DFT results

At the DFT-r2SCAN level, the G-phase Zr6Co7Al16(100) surface shows a γ_surf of 2.13 J/m².